Computed values

La3Pt4Zn4 (space group C2/m), neutral interstitial La, 33-atom host supercell
functional: r2SCAN meta-GGA
largest shift of a host atom: 2.838 Å

Ge5Si8Sn (space group R3m), neutral Si-site vacancy (site 8 of 8), 42-atom host supercell
functional: r2SCAN meta-GGA
largest shift of a host atom: 1.988 Å

Ge7SSe5Te (space group Cm), neutral interstitial Ge, 42-atom host supercell
functional: DFT (PBEsol)
largest shift of a host atom: 0.708 Å

VCr2AlB4 (space group Pmmm), neutral Al vacancy, 32-atom cell
functional: r2SCAN meta-GGA
largest shift of a host atom: 0.057 Å

Ni3Fe (space group Cm), neutral O interstitial, 32-atom cell
functional: r2SCAN meta-GGA
largest shift of a host atom: 0.207 Å

C2VZr3 (space group P63/mmc), neutral C-site vacancy, 36-atom host supercell
functional: r2SCAN meta-GGA
remark: not the ground state; doubtful: the cells may differ in a second way, such as a distortion that only some of them made, so their differences needn't come from the stated change
largest shift of a host atom: 0.426 Å

Al2B2Fe2Pd (space group Cmmm), neutral Fe on the Al site, 35-atom host supercell
functional: DFT (PBEsol)
largest shift of a host atom: 0.177 Å

F2MgMnO8P2V (space group P-1), neutral O-site vacancy (site 4 of 4), 30-atom host supercell
functional: r2SCAN meta-GGA
largest shift of a host atom: 0.199 Å

lead diselenide (space group Pnnm), neutral interstitial Pb, 24-atom host supercell
functional: DFT (PBEsol)
largest shift of a host atom: 1.573 Å

SrCuGe (space group P4/nmm), neutral Ge interstitial, 24-atom cell
functional: r2SCAN meta-GGA
largest shift of a host atom: 1.248 Å

CuIn (space group I4/m), neutral He interstitial, 24-atom host supercell
functional: r2SCAN meta-GGA
largest shift of a host atom: 0.077 Å

CdCsF5K2 (space group Immm), neutral F-site vacancy (next to 1 Cd), 36-atom host supercell
functional: r2SCAN meta-GGA
largest shift of a host atom: 0.361 Å

NaBaGaF6 (space group P312), neutral O interstitial, 27-atom cell
functional: HSE06 hybrid DFT
largest shift of a host atom: 1.147 Å

Al3SnV12 (space group Pmmm), neutral vanadium-site vacancy (site 1 of 5), 32-atom host supercell
functional: r2SCAN meta-GGA
largest shift of a host atom: 0.156 Å

Ga5InMg6 (space group C2/m), neutral interstitial Ga, 24-atom host supercell
functional: r2SCAN meta-GGA
largest shift of a host atom: 1.248 Å

Ge2Ni3Si2Zr (space group Pm), neutral Si-site vacancy (10-fold site), 32-atom host supercell
functional: DFT (PBEsol)
largest shift of a host atom: 2.077 Å